When a pair made of S on a lattice site and Al on a lattice site in diamond-cubic germanium (at the measured lattice, charge 0, spin 1/2, about C3v symmetry, nucleus: Ge with 4 Ge at 2.45 to 2.46 Å, 9.78 Å from the atom with the most spin, mean of 3 alike) is calculated with r2SCAN on HSE06 geometries (remark: the cell is far too small for this state; sensitive to the k-mesh; rough, as it's sensitive to the k-mesh; the isotropic part lacks core polarization), the isotropic component of the germanium-73 hyperfine tensor is -6.47 MHz and the b(⁷³Ge) (hyperfine tensor with A∥ = a + 2b) is -0.11 MHz.